First-principles data

DFT-r2SCAN gives DyPt2Si2 (space group I4/mmm) a 400–700 nm absorption cross section per volume of a sphere in water in the small-particle limit of 22 μm²/μm³ and a 700–1350 nm absorption cross section per volume of a sphere in water in the small-particle limit of 5.8 μm²/μm³. DFT-r2SCAN gives ScPtAl5 (space group P4/mmm) a 400–700 nm absorption cross section per volume of a sphere in water in the small-particle limit of 14 μm²/μm³ and a 700–1350 nm absorption cross section per volume of a sphere in water in the small-particle limit of 5.6 μm²/μm³. r2SCAN+rVV10 gives CaIn2Bi2 (space group #63) a 400–700 nm absorption cross section per volume of a sphere in water in the small-particle limit of 12 μm²/μm³ and a 700–1350 nm absorption cross section per volume of a sphere in water in the small-particle limit of 3.2 μm²/μm³. DFT-r2SCAN predicts that LaMgSi2 (space group #141) has a 400–700 nm absorption cross section per volume of a sphere in water in the small-particle limit of 13 μm²/μm³ and a 700–1350 nm absorption cross section per volume of a sphere in water in the small-particle limit of 5.6 μm²/μm³. r2SCAN+rVV10 predicts that Ba8PdPt3 (space group #166) has a 400–700 nm absorption cross section per volume of a sphere in water in the small-particle limit of 32 μm²/μm³ and a 700–1350 nm absorption cross section per volume of a sphere in water in the small-particle limit of 12 μm²/μm³. DFT-r2SCAN predicts that V12MoRu3 (space group #123) has a 400–700 nm absorption cross section per volume of a sphere in water in the small-particle limit of 9.1 μm²/μm³ and a 700–1350 nm absorption cross section per volume of a sphere in water in the small-particle limit of 3.5 μm²/μm³. DFT-r2SCAN predicts that Y2Ru5GeB2 (space group #127) has a 400–700 nm absorption cross section per volume of a sphere in water in the small-particle limit of 12 μm²/μm³ and a 700–1350 nm absorption cross section per volume of a sphere in water in the small-particle limit of 7.1 μm²/μm³. r2SCAN+rVV10 predicts that Mg7Bi3N2 (space group #65) has a 400–700 nm absorption cross section per volume of a sphere in water in the small-particle limit of 7.8 μm²/μm³ and a 700–1350 nm absorption cross section per volume of a sphere in water in the small-particle limit of 7.5 μm²/μm³.